According to HSE06, Al2EuGe2 (11-20) (space group P-3m1) (6.3 Å thick) has a total magnetic moment per atom of 1.40 μB/atom.

At the SOGGA level, ILaNiO6 (11-20) (space group P312) (5.2 Å thick) shows a total magnetic moment per atom of 0.22 μB/atom.

At the r2SCAN level, GdRbTe4 (100) (space group P4/nbm) (6.8 Å thick) shows a total magnetic moment per atom of 1.17 μB/atom.

According to r2SCAN+rVV10, AgCoCu4 (110) (space group P4mm) (7.3 Å thick) has a total magnetic moment per atom of 0.31 μB/atom.

At the WC level, CrLa3O (space group Pm-3m) shows a total magnetic moment per atom of 0.75 μB/atom.

At the HSE06 level, Cd2CuO8P2 (001) (space group P-1) (19.5 Å thick) shows a total magnetic moment per atom of 0.08 μB/atom.

At the PBEsol level, Co2Mn5 (001) (space group C2/c) (12.4 Å thick) (remark: doubtful) shows a total magnetic moment per atom of 0.05 μB/atom.

At the r2SCAN level, CoNi3 (11-20) (space group R-3m) (7.3 Å thick) shows a total magnetic moment per atom of 1.04 μB/atom.

At the r2SCAN level, the (10-11) surface of W6Fe7 (space group R-3m) (12.0 Å film) shows a total magnetic moment per atom of 1.30 μB/atom.

According to PBEsol, a (0001) film of Fe7Ni2 (about 7 Å thick ({111} on the underlying cubic axes), with Mn for the outermost Fe) has a total magnetic moment per atom of 2.46 μB/atom.

According to HSE06, BaCo4La2O10Sr (space group I4/mmm) (remark: doubtful: the run may have ended in a false, metastable or unconverged electronic or spin state) has a total magnetic moment per atom of 0.56 μB/atom.

According to r2SCAN, Fe2GeMn4Si (space group P-4m2) has a total magnetic moment per atom of 1.68 μB/atom.

According to BEEF-vdW, CoNi (11-20) (space group P-6m2) (7.3 Å thick) has a total magnetic moment per atom of 1.20 μB/atom.

At the PBEsol level, MnCoFe4Pt2Pd2Ni2 (space group Pm) shows a total magnetic moment per atom of 1.53 μB/atom.

According to HSE06, MnTe4 (space group P4/mcc) (remark: not the ground state) has a total magnetic moment per atom of 0.68 μB/atom.

At the HISS level, Bi3Co2MnS6 (space group C2/m) shows a total magnetic moment per atom of 0.35 μB/atom.

According to rVV10, rock-salt AsU has a total magnetic moment per atom of 1.29 μB/atom.

At the HSE06 level, GeMn3 (311) (space group Pm-3m) (6.5 Å thick) shows a total magnetic moment per atom of 2.74 μB/atom.

According to GAM, a sheet of FeNbSe2 (space group P2_1/c) (number of layers: 2) has a total magnetic moment per atom of 0.51 μB/atom.

According to r2SCAN, MgNiO4Zn2 (space group Cmmm) has a total magnetic moment per atom of 0.25 μB/atom.

According to PBEsol, the (100) surface of Mn5ZnGa2 (space group I4/mmm) (7.5 Å film) (remark: doubtful: the cells may be in different spin or electronic states, so their differences needn't come from the stated change) has a total magnetic moment per atom of 1.23 μB/atom.

At the r2SCAN level, Co3Fe5Pt2 (101) (space group P4/mmm) (10.8 Å thick) shows a total magnetic moment per atom of 2.18 μB/atom.

At the PBEsol level, FOSm (001) (space group Pnma) (6.8 Å thick) shows a total magnetic moment per atom of 1.67 μB/atom.

At the r2SCAN level, AlCoCu5 (space group I4mm) shows a total magnetic moment per atom of 0.26 μB/atom.

At the HISS level, the (101) surface of K2MnCl4Br2 (space group I4/mmm) (11.3 Å film) shows a total magnetic moment per atom of 0.33 μB/atom.

According to PBEsol, AlFeIrNb (space group F-43m) has a total magnetic moment per atom of 0.23 μB/atom.

According to PBEsol, LiO6Si2V clinopyroxene (001) (space group C2/c) (4.9 Å thick) has a total magnetic moment per atom of 0.20 μB/atom.

According to HSEsol, Co4RuZr5 (space group P4/mmm) has a total magnetic moment per atom of 0.42 μB/atom.

According to LDA, the (100) surface of RuFeSi (space group Cmcm) (7.6 Å film) has a total magnetic moment per atom of 0.78 μB/atom.

According to PBEsol+SOC, PtU (001) (space group Cmcm) (6.0 Å thick) (remark: doubtful) has a total magnetic moment per atom of 0.53 μB/atom.

At the PBEsol level, Al4Pt2Ti (11-20) (space group R-3m) (10.7 Å thick) shows a total magnetic moment per atom of 0.00 μB/atom.

According to HSE06, F6NiPd (11-20) (space group R-3) (9.8 Å thick) has a total magnetic moment per atom of 0.25 μB/atom.